DFT results

compound  case  method  remark  result
Er₅Ga₃/BeTe(001) metal-semiconductor junction  -  r2SCAN  -  interface energy -0.48 J/m2
film of MnTe(0001) (P6₃/mmc) on BaSe₃(100) (P4̄2₁m)  -  r²SCAN+rVV10 with HSE06 band edges  -  VBO (MnTe − BaSe₃) 1.33 eV; CBO (MnTe − BaSe₃) 0.54 eV
MgAg(111) (Pm3̄m) grown on Ti₂C(111) (Fd3̄m)  -  r²SCAN+rVV10  -  work of separation W_sep 2.92 J/m2; shortest interatomic distance across the interface 2.68 Å; contact potential Vc -0.87 eV
film of CdSe(110) (F4̄3m) on MgO(100) (Fm3̄m)  -  r²SCAN+rVV10 with HSE06 band edges  -  VBO (CdSe − MgO) 1.11 eV; CBO (CdSe − MgO) -4.19 eV
VNi3 on diamond(110)  -  r²SCAN with HSE06 band edges  this method failed its lab check  φBn 4.20 eV; φBp 1.09 eV
CaO(100) (Fm3̄m) grown on MgSe₂(100) (Pa3̄)  -  r²SCAN+rVV10  -  work of separation W_sep 0.39 J/m2; shortest interatomic distance across the interface 3.12 Å; potential step due to the interface dipole -0.53 eV
TaO₂(100) (P4₂/mnm) grown on BaO₂(001) (I4/mmm)  -  r²SCAN+rVV10  this method failed a lab check: work of separation  work of separation W_sep 0.36 J/m2
Sr0.5Ca0.5Hf0.75Sn0.25O3/Ba0.5Pb0.5HfO3 on PbHfO3(001)  -  a dielectric-dependent hybrid with spin–orbit coupling  -  VBO (Sr₀.₅Ca₀.₅Hf₀.₇₅Sn₀.₂₅O₃ − Ba₀.₅Pb₀.₅HfO₃) -0.981 eV; calculated band gap of Sr₀.₅Ca₀.₅Hf₀.₇₅Sn₀.₂₅O₃ 6.373 eV; calculated band gap of Ba₀.₅Pb₀.₅HfO₃ 4.409 eV
NiGe(001) (Pnma) grown on Na(110) (Im3̄m)  -  r²SCAN+rVV10  -  work of separation W_sep 1.37 J/m2; shortest interatomic distance across the interface 2.71 Å; contact potential Vc 1.62 eV
Hf₂Si/Si(100) metal-semiconductor junction, with Ge segregation  -  r²SCAN with HSE06 band edges  this method failed its lab check  φBn 0.32 eV; φBp 0.80 eV
Ga/F-terminated diamond(111) metal-semiconductor junction  -  r²SCAN with HSE06 band edges  this method failed its lab check  φBn 0.78 eV; φBp 4.52 eV
Ag(001) on LaOCl(001) (matlockite structure)  -  r²SCAN+rVV10  this method failed a lab check: a work of adhesion's change between two substrates  work of separation W_sep 0.43 J/m2; metal–substrate work of adhesion Wa (not exceeding 2σ_metal) 0.43 J/m2; wetting angle 132 °
Zn₂PN₃(100) (Cmc2₁) with an AuZn(110) (Pm3̄m) overlayer  -  r²SCAN+rVV10 with HSE06 band edges  this method failed a lab check: a barrier's change between two metals on one substrate  φBn 2.26 eV; φBp 1.95 eV
selenium replacing silicon at the interface of C54 TiSi₂(111) on Si(001)  sheet concentration of 1.12×10¹⁴ atoms/cm²  r2SCAN  an idealized interface; this method failed its lab check  energy change on moving the impurity from the main interface site to a substitutional site in the silicon interior 1.94 eV; E(Si site, 7th Si atomic layer) − E(main interface site) 1.87 eV; E_rel (substitutional, Si atomic layer 3, main interface site = 0) 0.51 eV; E(Si site, 1st atomic layer of Si) − E(main interface site) 0.06 eV; E(X_Si, second atomic layer, C54-TiSi₂) − E(main interface site) 0.00 eV; ΔE(X_Si, bulk C54-TiSi₂), referenced to the main interface site 0.73 eV
P63/mmc CaIn2P2(0001) on P21/m TiS3(001)  -  r²SCAN+rVV10  -  work of separation W_sep 1.04 J/m2; shortest interatomic distance across the interface 2.48 Å; potential step due to the interface dipole -1.35 eV
InSe/WSi₂N₄ vdW heterojunction  -  r²SCAN+rVV10  -  interlayer binding energy 15.62 meV Å⁻²; d_int 3.387 Å; interface dipole barrier 0.133 eV